Relaxed structures from a DFT study of Sb on Ru's site at the basal ⟨a⟩ edge dislocation in Ru (P63/mmc)

They can include metastable forms and reference structures, such as a clean host or a free molecule. Learned potentials proposed many of the starting structures, and made any amorphous part.

The defect in the dipole's cell (Ru743Sb), relaxed in PBEsol with the first 500 atoms held:
744
Lattice="41.8698 0 0 0.0729 25.5336 2.3305 0 0 9.3219" pbc="T T T"
Ru 9.901 5.577 0.554
Ru 4.471 1.298 0.74
Ru 15.733 1.311 0.733
Ru 7.262 1.406 0.698
Ru 10.095 1.443 0.69
Ru 12.938 1.419 0.696
Ru 4.173 5.471 0.749
Ru 16.022 5.474 0.738
Ru 7.103 5.578 0.681
Ru 13.245 5.621 0.669
Ru 21.319 1.009 0.784
Ru 40.768 1.008 0.784
Ru 1.676 1.15 0.764
Ru 18.534 1.159 0.763
Ru 26.981 4.971 0.786
Ru 35.134 4.976 0.785
Ru 24.264 5.072 0.781
Ru 37.849 5.077 0.781
Ru 21.541 5.201 0.775
Ru 40.57 5.202 0.775
Ru 1.43 5.335 0.768
Ru 18.815 5.339 0.767
Ru 8.628 3.496 1.405
Ru 11.547 3.532 1.365
Ru 0.19 3.17 1.537
Ru 20.036 3.173 1.536
Ru 2.963 3.311 1.514
Ru 17.249 3.324 1.504
Ru 5.788 3.47 1.456
Ru 14.428 3.473 1.461
Ru 31.063 7.032 1.546
Ru 25.691 7.139 1.548
Ru 28.376 7.061 1.546
Ru 33.751 7.065 1.547
Ru 36.436 7.144 1.549
Ru 23.187 11.537 1.545
Ru 38.963 11.541 1.546
Ru 22.799 3.031 1.552
Ru 39.3 3.033 1.553
Ru 23.013 7.254 1.551
Ru 39.115 7.257 1.551
Ru 20.35 7.39 1.56
Ru 41.782 7.389 1.557
Ru 2.553 7.53 1.575
Ru 17.712 7.539 1.58
Ru 5.15 7.698 1.622
Ru 15.136 7.723 1.636
Ru 20.576 11.691 1.563
Ru 41.578 11.687 1.561
Ru 2.316 11.837 1.58
Ru 17.971 11.848 1.583
Ru 4.92 11.984 1.602
Ru 15.368 11.998 1.605
Ru 7.533 12.089 1.621
Ru 10.146 12.115 1.636
Ru 12.755 12.094 1.623
Ru 20.738 16.004 1.55
Ru 41.43 16 1.55
Ru 2.19 16.139 1.56
Ru 18.112 16.15 1.561
Ru 4.835 16.262 1.568
Ru 7.493 16.35 1.574
Ru 15.468 16.273 1.569
Ru 10.153 16.38 1.577
Ru 12.812 16.356 1.575
Ru 7.663 7.888 1.708
Ru 12.62 7.874 1.74
Ru 10.159 7.818 1.769
Ru 11.422 5.6 2.842
Ru 8.68 5.588 2.918
Ru 8.665 1.425 3.028
Ru 11.523 1.447 3.008
Ru 14.332 1.374 3.049
Ru 5.598 5.536 3.048
Ru 0.287 1.079 3.105
Ru 19.927 1.083 3.104
Ru 3.072 1.224 3.084
Ru 17.135 1.235 3.081
Ru 5.876 1.366 3.051
Ru 28.34 4.937 3.118
Ru 33.775 4.941 3.117
Ru 25.622 5.018 3.114
Ru 36.492 5.023 3.114
Ru 22.904 5.135 3.109
Ru 39.209 5.138 3.109
Ru 0.062 5.268 3.103
Ru 20.179 5.269 3.102
Ru 2.804 5.402 3.094
Ru 17.424 5.408 3.087
Ru 14.637 5.551 3.055
Ru 28.409 9.181 3.082
Ru 31.069 9.156 3.08
Ru 33.728 9.185 3.083
Ru 25.753 9.265 3.088
Ru 36.386 9.271 3.089
Ru 23.11 9.389 3.096
Ru 39.031 9.393 3.096
Ru 20.483 9.535 3.108
Ru 41.662 9.532 3.106
Ru 2.405 9.682 3.123
Ru 17.877 9.694 3.126
Ru 20.646 13.848 3.094
Ru 41.514 13.845 3.095
Ru 2.259 13.991 3.11
Ru 18.035 14.002 3.112
Ru 4.883 14.128 3.126
Ru 15.413 14.139 3.127
Ru 7.516 14.218 3.138
Ru 12.781 14.225 3.141
Ru 10.149 14.255 3.145
Ru 2.106 18.274 3.105
Ru 18.208 18.285 3.106
Ru 4.784 18.389 3.108
Ru 15.529 18.399 3.109
Ru 7.47 18.469 3.11
Ru 10.157 18.503 3.111
Ru 12.845 18.476 3.11
Ru 1.918 22.499 3.104
Ru 18.419 22.509 3.104
Ru 4.67 22.621 3.091
Ru 15.664 22.633 3.09
Ru 7.418 22.709 3.08
Ru 10.166 22.745 3.076
Ru 12.916 22.717 3.08
Ru 4.992 9.849 3.151
Ru 15.295 9.866 3.158
Ru 7.577 9.971 3.202
Ru 10.145 9.992 3.228
Ru 12.716 9.982 3.209
Ru 10.095 3.496 3.707
Ru 12.965 3.523 3.729
Ru 4.374 3.387 3.818
Ru 15.847 3.402 3.819
Ru 7.219 3.535 3.766
Ru 6.004 24.78 3.836
Ru 14.339 24.794 3.835
Ru 8.776 24.852 3.818
Ru 11.563 24.857 3.816
Ru 24.178 2.965 3.89
Ru 37.924 2.969 3.89
Ru 21.42 3.101 3.875
Ru 40.679 3.101 3.876
Ru 1.574 3.241 3.858
Ru 18.645 3.248 3.851
Ru 29.719 7.038 3.877
Ru 32.407 7.041 3.877
Ru 27.032 7.095 3.877
Ru 35.094 7.098 3.878
Ru 24.351 7.192 3.88
Ru 37.776 7.198 3.88
Ru 21.679 7.32 3.885
Ru 40.451 7.322 3.884
Ru 1.236 7.458 3.894
Ru 19.028 7.463 3.896
Ru 3.858 7.61 3.922
Ru 16.419 7.627 3.931
Ru 24.496 11.463 3.868
Ru 37.652 11.47 3.869
Ru 21.881 11.614 3.884
Ru 40.271 11.614 3.884
Ru 1.012 11.762 3.901
Ru 19.273 11.769 3.903
Ru 3.618 11.914 3.922
Ru 16.671 11.926 3.925
Ru 6.225 12.043 3.942
Ru 14.065 12.057 3.946
Ru 0.873 16.07 3.886
Ru 19.427 16.079 3.886
Ru 3.511 16.205 3.895
Ru 16.792 16.215 3.895
Ru 6.163 16.311 3.901
Ru 14.141 16.321 3.902
Ru 8.823 16.374 3.906
Ru 11.482 16.376 3.906
Ru 0.649 20.329 3.881
Ru 19.677 20.339 3.882
Ru 3.369 20.455 3.876
Ru 16.955 20.466 3.876
Ru 6.086 20.557 3.871
Ru 8.803 20.618 3.868
Ru 11.521 20.618 3.868
Ru 14.239 20.567 3.871
Ru 0.451 24.524 3.873
Ru 19.899 24.53 3.872
Ru 3.228 24.663 3.855
Ru 17.116 24.674 3.852
Ru 6.408 7.809 3.983
Ru 13.884 7.835 4.021
Ru 8.841 12.116 3.961
Ru 11.449 12.112 3.962
Ru 8.9 7.882 4.086
Ru 11.399 7.853 4.086
Ru 10.269 5.571 5.209
Ru 13.051 5.58 5.301
Ru 21.319 1.009 5.445
Ru 40.768 1.008 5.445
Ru 1.677 1.151 5.426
Ru 18.533 1.158 5.423
Ru 4.471 1.296 5.399
Ru 15.732 1.314 5.398
Ru 7.263 1.408 5.362
Ru 10.099 1.441 5.35
Ru 12.938 1.415 5.354
Ru 26.981 4.971 5.446
Ru 35.133 4.976 5.447
Ru 24.264 5.072 5.442
Ru 37.85 5.078 5.442
Ru 21.542 5.2 5.436
Ru 40.57 5.203 5.437
Ru 1.424 5.335 5.429
Ru 18.805 5.34 5.428
Ru 4.2 5.466 5.408
Ru 16.055 5.485 5.403
Ru 6.974 5.611 5.356
Ru 27.08 9.217 5.416
Ru 29.738 9.161 5.411
Ru 32.398 9.161 5.412
Ru 35.058 9.222 5.416
Ru 24.429 9.324 5.422
Ru 37.711 9.328 5.423
Ru 21.794 9.461 5.431
Ru 40.349 9.462 5.431
Ru 1.101 9.605 5.444
Ru 19.177 9.613 5.447
Ru 21.949 13.77 5.415
Ru 40.21 13.77 5.416
Ru 0.951 13.918 5.433
Ru 19.341 13.926 5.434
Ru 3.57 14.062 5.449
Ru 0.77 18.21 5.434
Ru 19.542 18.219 5.433
Ru 3.444 18.335 5.437
Ru 16.87 18.346 5.438
Ru 6.126 18.435 5.439
Ru 14.188 18.442 5.44
Ru 8.813 18.493 5.441
Ru 11.502 18.498 5.441
Ru 0.54 22.431 5.442
Ru 19.799 22.439 5.442
Ru 3.295 22.563 5.428
Ru 17.041 22.574 5.428
Ru 6.044 22.671 5.416
Ru 8.793 22.734 5.408
Ru 11.54 22.739 5.406
Ru 14.29 22.681 5.415
Ru 3.703 9.761 5.466
Ru 16.585 9.782 5.469
Ru 6.28 9.925 5.505
Ru 14.003 9.938 5.516
Ru 16.725 14.076 5.45
Ru 6.198 14.183 5.463
Ru 8.833 14.246 5.474
Ru 14.098 14.19 5.466
Ru 11.465 14.251 5.474
Ru 8.864 9.995 5.552
Ru 11.425 9.997 5.553
Ru 8.654 3.524 6.037
Ru 5.778 3.46 6.131
Ru 11.563 3.492 6.06
Ru 14.411 3.491 6.104
Ru 10.173 24.868 6.145
Ru 22.8 3.03 6.213
Ru 39.301 3.033 6.214
Ru 0.189 3.17 6.199
Ru 20.034 3.174 6.195
Ru 2.968 3.313 6.171
Ru 17.253 3.323 6.17
Ru 31.063 7.032 6.207
Ru 25.691 7.139 6.209
Ru 28.375 7.061 6.207
Ru 33.75 7.065 6.208
Ru 36.436 7.144 6.209
Ru 23.013 7.254 6.212
Ru 39.115 7.258 6.212
Ru 20.35 7.39 6.219
Ru 41.782 7.389 6.219
Ru 2.556 7.528 6.234
Ru 17.717 7.541 6.242
Ru 23.187 11.538 6.206
Ru 38.963 11.541 6.207
Ru 20.576 11.691 6.224
Ru 41.578 11.687 6.222
Ru 2.316 11.837 6.241
Ru 17.971 11.849 6.244
Ru 20.739 16.005 6.21
Ru 41.43 15.999 6.211
Ru 2.19 16.139 6.221
Ru 18.112 16.15 6.222
Ru 4.835 16.262 6.229
Ru 7.493 16.349 6.235
Ru 15.468 16.273 6.23
Ru 10.152 16.38 6.238
Ru 12.812 16.356 6.235
Ru 2.01 20.394 6.209
Ru 18.316 20.404 6.209
Ru 4.727 20.509 6.204
Ru 15.597 20.52 6.204
Ru 7.445 20.594 6.2
Ru 10.162 20.626 6.198
Ru 12.879 20.6 6.2
Ru 21.291 24.456 6.213
Ru 40.931 24.453 6.213
Ru 1.84 24.595 6.194
Ru 18.507 24.604 6.193
Ru 4.617 24.726 6.174
Ru 15.727 24.736 6.174
Ru 7.388 24.823 6.159
Ru 12.949 24.831 6.153
Ru 5.148 7.696 6.282
Ru 15.139 7.734 6.302
Ru 4.92 11.984 6.263
Ru 15.369 11.998 6.266
Ru 7.533 12.088 6.28
Ru 10.145 12.115 6.297
Ru 12.755 12.094 6.286
Ru 10.139 7.82 6.431
Ru 7.669 7.877 6.381
Ru 12.633 7.89 6.387
Ru 8.727 5.606 7.514
Ru 11.46 5.591 7.553
Ru 3.073 1.223 7.745
Ru 17.135 1.237 7.741
Ru 5.872 1.363 7.715
Ru 8.673 1.441 7.674
Ru 11.529 1.432 7.689
Ru 14.325 1.382 7.705
Ru 5.578 5.539 7.727
Ru 14.614 5.551 7.693
Ru 28.409 9.181 7.743
Ru 31.068 9.156 7.74
Ru 33.728 9.184 7.744
Ru 25.753 9.266 7.749
Ru 7.418 22.709 7.742
Ru 10.167 22.744 7.737
Ru 12.915 22.716 7.74
Ru 0.286 1.079 7.766
Ru 19.926 1.083 7.765
Ru 28.34 4.937 7.779
Ru 33.775 4.941 7.779
Ru 25.622 5.018 7.775
Ru 36.492 5.023 7.775
Ru 22.904 5.135 7.77
Ru 39.209 5.138 7.77
Ru 0.06 5.268 7.764
Ru 20.178 5.269 7.763
Ru 2.807 5.401 7.752
Ru 17.427 5.41 7.752
Ru 36.386 9.271 7.75
Ru 23.109 9.389 7.757
Ru 39.031 9.393 7.757
Ru 20.483 9.535 7.768
Ru 41.662 9.532 7.768
Ru 2.405 9.682 7.783
Ru 17.878 9.694 7.788
Ru 4.992 9.846 7.812
Ru 15.296 9.871 7.82
Ru 20.646 13.849 7.755
Ru 41.515 13.844 7.756
Ru 2.259 13.991 7.771
Ru 18.035 14.002 7.772
Ru 4.883 14.127 7.786
Ru 15.413 14.14 7.789
Ru 7.516 14.219 7.8
Ru 12.781 14.225 7.801
Ru 10.149 14.255 7.806
Ru 2.105 18.275 7.767
Ru 18.207 18.285 7.767
Ru 4.785 18.389 7.769
Ru 15.53 18.399 7.77
Ru 7.469 18.47 7.771
Ru 10.158 18.503 7.772
Ru 12.845 18.476 7.771
Ru 1.919 22.499 7.765
Ru 18.419 22.508 7.765
Ru 4.671 22.622 7.751
Ru 15.664 22.633 7.752
Ru 7.572 9.978 7.861
Ru 10.147 9.992 7.889
Ru 12.711 9.979 7.872
Ru 7.233 3.523 8.403
Ru 10.09 3.501 8.373
Ru 12.978 3.547 8.415
Ru 21.419 3.101 8.536
Ru 40.678 3.101 8.538
Ru 1.576 3.241 8.517
Ru 18.647 3.249 8.515
Ru 4.365 3.387 8.488
Ru 15.836 3.402 8.469
Ru 29.719 7.039 8.538
Ru 32.407 7.04 8.538
Ru 27.032 7.094 8.539
Ru 35.094 7.1 8.539
Ru 24.351 7.193 8.541
Ru 37.776 7.197 8.541
Ru 21.679 7.32 8.545
Ru 40.451 7.322 8.545
Ru 24.496 11.464 8.529
Ru 37.652 11.469 8.53
Ru 21.881 11.613 8.545
Ru 40.271 11.614 8.545
Ru 0.873 16.071 8.547
Ru 19.428 16.078 8.547
Ru 0.649 20.33 8.542
Ru 19.678 20.338 8.543
Ru 3.37 20.455 8.537
Ru 16.956 20.466 8.537
Ru 6.086 20.557 8.532
Ru 8.803 20.615 8.529
Ru 11.521 20.622 8.529
Ru 14.238 20.566 8.532
Ru 0.45 24.524 8.534
Ru 19.899 24.531 8.533
Ru 3.229 24.663 8.515
Ru 17.116 24.675 8.513
Ru 6.003 24.781 8.498
Ru 8.778 24.85 8.479
Ru 14.338 24.793 8.495
Ru 11.565 24.858 8.479
Ru 24.178 2.964 8.551
Ru 37.923 2.969 8.551
Ru 1.237 7.458 8.554
Ru 19.03 7.463 8.559
Ru 3.858 7.607 8.583
Ru 16.42 7.631 8.595
Ru 1.012 11.762 8.562
Ru 19.273 11.769 8.564
Ru 3.618 11.912 8.583
Ru 16.671 11.928 8.587
Ru 6.224 12.047 8.604
Ru 8.841 12.112 8.62
Ru 11.449 12.118 8.625
Ru 14.064 12.053 8.607
Ru 3.511 16.204 8.556
Ru 16.792 16.216 8.557
Ru 6.163 16.312 8.562
Ru 14.141 16.32 8.564
Ru 8.823 16.373 8.567
Ru 11.483 16.377 8.567
Ru 6.411 7.811 8.66
Ru 13.888 7.837 8.66
Ru 8.905 7.877 8.739
Ru 11.405 7.865 8.753
Ru 27.08 9.218 10.076
Ru 29.738 9.159 10.072
Ru 32.398 9.162 10.073
Ru 35.058 9.221 10.077
Ru 24.429 9.323 10.083
Ru 37.71 9.328 10.084
Ru 21.794 9.461 10.093
Ru 40.349 9.461 10.092
Ru 1.102 9.605 10.105
Ru 19.177 9.613 10.107
Ru 3.701 9.763 10.126
Ru 16.581 9.779 10.133
Ru 21.949 13.771 10.076
Ru 40.21 13.77 10.077
Ru 0.951 13.918 10.094
Ru 19.341 13.926 10.095
Ru 3.57 14.063 10.11
Ru 16.725 14.075 10.112
Ru 6.198 14.181 10.124
Ru 8.833 14.248 10.134
Ru 11.465 14.249 10.136
Ru 14.098 14.192 10.126
Ru 0.77 18.21 10.094
Ru 19.542 18.219 10.095
Ru 3.444 18.335 10.098
Ru 16.87 18.346 10.099
Ru 6.126 18.434 10.101
Ru 14.188 18.444 10.101
Ru 8.813 18.495 10.102
Ru 11.502 18.497 10.102
Ru 0.54 22.431 10.102
Ru 19.8 22.439 10.104
Ru 3.295 22.563 10.089
Ru 17.041 22.575 10.089
Ru 6.044 22.671 10.077
Ru 8.793 22.735 10.068
Ru 11.541 22.739 10.069
Ru 14.289 22.68 10.076
Ru 6.283 9.923 10.167
Ru 14.004 9.938 10.177
Ru 8.863 10.001 10.21
Ru 11.424 9.991 10.218
Ru 4.617 24.724 10.837
Ru 15.725 24.739 10.833
Ru 7.392 24.823 10.816
Ru 12.953 24.833 10.817
Ru 10.167 24.869 10.807
Ru 2.01 20.394 10.87
Ru 18.316 20.404 10.87
Ru 4.728 20.509 10.865
Ru 15.597 20.52 10.865
Ru 7.445 20.593 10.861
Ru 10.162 20.626 10.859
Ru 12.88 20.6 10.861
Ru 21.292 24.456 10.874
Ru 40.932 24.453 10.874
Ru 1.84 24.595 10.855
Ru 18.506 24.604 10.854
Ru 29.662 0.643 0.811
Ru 32.43 0.649 0.811
Ru 26.876 0.746 0.806
Ru 35.22 0.757 0.805
Ru 24.095 0.874 0.796
Ru 37.997 0.879 0.795
Ru 29.7 4.907 0.785
Ru 32.413 4.911 0.785
Ru 28.436 11.303 1.526
Ru 31.072 11.272 1.521
Ru 33.71 11.307 1.527
Ru 25.806 11.4 1.535
Ru 36.341 11.408 1.536
Ru 28.505 15.55 1.493
Ru 31.075 15.51 1.473
Ru 33.655 15.545 1.5
Ru 25.931 15.688 1.525
Ru 36.227 15.702 1.528
Ru 23.345 15.85 1.541
Ru 38.818 15.852 1.543
Ru 28.309 2.81 1.566
Ru 31.05 2.763 1.569
Ru 33.795 2.817 1.565
Ru 25.556 2.907 1.56
Ru 36.547 2.914 1.561
Ru 31.07 17.629 2.937
Ru 31.078 13.393 3.049
Ru 28.601 17.647 3.016
Ru 33.553 17.666 3.005
Ru 31.042 0.632 3.142
Ru 28.275 0.682 3.142
Ru 33.826 0.697 3.139
Ru 25.487 0.806 3.132
Ru 36.607 0.813 3.131
Ru 22.705 0.943 3.12
Ru 39.385 0.944 3.119
Ru 31.057 4.903 3.113
Ru 28.461 13.433 3.056
Ru 33.693 13.439 3.059
Ru 25.852 13.542 3.065
Ru 36.302 13.551 3.067
Ru 23.252 13.694 3.079
Ru 38.905 13.697 3.081
Ru 26.084 17.836 3.054
Ru 36.081 17.852 3.062
Ru 23.499 18.004 3.088
Ru 38.676 18.006 3.092
Ru 20.867 18.146 3.1
Ru 41.313 18.14 3.101
Ru 23.927 22.229 3.131
Ru 38.288 22.231 3.131
Ru 21.17 22.369 3.116
Ru 41.041 22.365 3.115
Ru 29.549 21.973 3.167
Ru 32.691 21.982 3.179
Ru 26.736 22.098 3.158
Ru 35.494 22.105 3.151
Ru 29.791 15.506 3.808
Ru 32.366 15.515 3.809
Ru 27.215 15.602 3.839
Ru 34.943 15.616 3.846
Ru 29.681 2.778 3.898
Ru 32.421 2.783 3.897
Ru 26.935 2.851 3.894
Ru 35.169 2.86 3.893
Ru 27.12 11.342 3.861
Ru 29.754 11.279 3.853
Ru 32.391 11.281 3.854
Ru 35.027 11.349 3.863
Ru 24.64 15.77 3.865
Ru 37.52 15.778 3.866
Ru 22.044 15.927 3.877
Ru 40.122 15.926 3.878
Ru 27.833 19.919 3.946
Ru 34.399 19.919 3.943
Ru 25.122 20.072 3.899
Ru 37.079 20.076 3.896
Ru 22.382 20.201 3.889
Ru 39.818 20.198 3.888
Ru 31.115 24.002 3.936
Ru 28.27 24.116 3.921
Ru 33.973 24.13 3.917
Ru 25.458 24.248 3.899
Ru 36.771 24.256 3.899
Ru 22.673 24.389 3.888
Ru 39.553 24.389 3.886
Sb 31.107 19.935 4.045
Ru 29.847 17.579 5.323
Ru 32.313 17.594 5.315
Ru 29.7 4.908 5.445
Ru 32.414 4.908 5.445
Ru 29.768 13.399 5.381
Ru 32.386 13.403 5.38
Ru 27.154 13.479 5.389
Ru 34.999 13.492 5.393
Ru 24.552 13.618 5.403
Ru 37.602 13.623 5.404
Ru 27.348 17.739 5.354
Ru 34.811 17.766 5.381
Ru 24.803 17.926 5.409
Ru 37.368 17.932 5.414
Ru 22.189 18.076 5.426
Ru 39.99 18.073 5.427
Ru 29.664 0.643 5.474
Ru 32.433 0.649 5.473
Ru 26.881 0.74 5.467
Ru 35.218 0.754 5.465
Ru 24.096 0.873 5.456
Ru 37.997 0.878 5.456
Ru 28.148 22.007 5.506
Ru 34.087 22.028 5.492
Ru 25.324 22.16 5.473
Ru 36.896 22.166 5.473
Ru 22.549 22.299 5.453
Ru 39.665 22.298 5.451
Ru 31.119 21.952 5.624
Ru 28.504 15.545 6.149
Ru 31.081 15.484 6.143
Ru 28.309 2.808 6.227
Ru 31.052 2.769 6.23
Ru 33.794 2.815 6.227
Ru 25.557 2.906 6.22
Ru 36.547 2.914 6.22
Ru 28.436 11.302 6.186
Ru 31.073 11.269 6.184
Ru 33.71 11.308 6.188
Ru 25.806 11.4 6.196
Ru 36.341 11.407 6.197
Ru 33.651 15.562 6.156
Ru 25.929 15.685 6.189
Ru 36.229 15.698 6.19
Ru 23.344 15.849 6.202
Ru 38.818 15.853 6.203
Ru 35.708 20.013 6.249
Ru 23.743 20.134 6.224
Ru 38.459 20.134 6.223
Ru 21.027 20.269 6.217
Ru 41.171 20.263 6.216
Ru 32.549 24.072 6.249
Ru 26.87 24.168 6.237
Ru 35.366 24.181 6.236
Ru 24.064 24.318 6.224
Ru 38.164 24.321 6.223
Ru 32.997 19.86 6.335
Ru 26.498 20.004 6.252
Ru 29.686 24.038 6.272
Ru 29.226 19.832 6.36
Ru 31.039 17.651 7.612
Ru 28.459 13.431 7.716
Ru 31.076 13.393 7.711
Ru 33.693 13.435 7.717
Ru 25.852 13.543 7.727
Ru 36.301 13.553 7.729
Ru 23.252 13.694 7.741
Ru 38.905 13.697 7.742
Ru 28.594 17.632 7.662
Ru 33.549 17.648 7.677
Ru 26.084 17.838 7.72
Ru 36.07 17.854 7.726
Ru 23.499 18.004 7.749
Ru 31.046 0.637 7.804
Ru 28.272 0.683 7.796
Ru 33.822 0.699 7.802
Ru 25.486 0.808 7.791
Ru 36.609 0.818 7.789
Ru 22.705 0.943 7.781
Ru 39.385 0.944 7.781
Ru 31.057 4.901 7.775
Ru 38.675 18.005 7.751
Ru 20.867 18.146 7.761
Ru 41.314 18.14 7.763
Ru 32.656 21.972 7.84
Ru 26.73 22.09 7.817
Ru 35.492 22.096 7.819
Ru 23.935 22.228 7.793
Ru 38.284 22.232 7.789
Ru 21.169 22.37 7.777
Ru 41.041 22.364 7.777
Ru 29.651 21.886 7.885
Ru 27.12 11.345 8.522
Ru 29.754 11.279 8.515
Ru 32.391 11.28 8.516
Ru 35.026 11.353 8.523
Ru 29.792 15.509 8.47
Ru 32.36 15.514 8.474
Ru 27.211 15.599 8.507
Ru 34.939 15.619 8.508
Ru 24.64 15.769 8.525
Ru 37.52 15.777 8.527
Ru 22.044 15.928 8.538
Ru 40.121 15.926 8.539
Ru 39.81 20.199 8.549
Ru 22.674 24.389 8.547
Ru 39.551 24.389 8.548
Ru 29.68 2.779 8.559
Ru 32.422 2.784 8.56
Ru 26.934 2.853 8.553
Ru 35.17 2.861 8.553
Ru 27.877 19.934 8.61
Ru 34.241 19.974 8.61
Ru 25.125 20.072 8.563
Ru 37.098 20.071 8.561
Ru 22.383 20.202 8.55
Ru 31.121 24.016 8.601
Ru 28.291 24.089 8.574
Ru 33.963 24.122 8.576
Ru 25.461 24.246 8.561
Ru 36.771 24.254 8.559
Ru 31.475 19.867 8.711
Ru 29.866 17.621 9.93
Ru 29.768 13.403 10.043
Ru 32.384 13.41 10.045
Ru 32.292 17.612 9.964
Ru 27.352 17.745 10.026
Ru 34.805 17.761 10.025
Ru 27.156 13.481 10.053
Ru 34.999 13.487 10.052
Ru 24.552 13.617 10.064
Ru 37.602 13.625 10.066
Ru 24.807 17.928 10.068
Ru 37.366 17.937 10.074
Ru 22.189 18.076 10.087
Ru 39.988 18.073 10.089
Ru 25.327 22.162 10.137
Ru 36.895 22.164 10.131
Ru 22.55 22.299 10.114
Ru 39.664 22.298 10.112
Ru 31.119 21.891 10.237
Ru 28.147 22.013 10.167
Ru 34.081 22.049 10.172
Ru 29.233 19.825 10.941
Ru 32.978 19.854 10.935
Ru 26.498 20.007 10.915
Ru 35.707 20.012 10.898
Ru 23.741 20.135 10.885
Ru 38.459 20.136 10.885
Ru 21.028 20.269 10.877
Ru 41.17 20.263 10.876
Ru 29.698 24.055 10.905
Ru 32.529 24.054 10.908
Ru 26.864 24.179 10.897
Ru 35.374 24.194 10.898
Ru 24.064 24.319 10.885
Ru 38.162 24.323 10.883
